Computed values

compound & space group & theory & E_f [eV per atom] \\
\hline
ordered Sn0.0625Ge0.0625Si0.875 & Cm, #8 & r²SCAN & 0.04 \\